Calculated properties

WC run on NaLi2CrO4 in I-42m, (100) surface, 12.5 Å thin film finished: magnetic moment = 0.12 μB per atom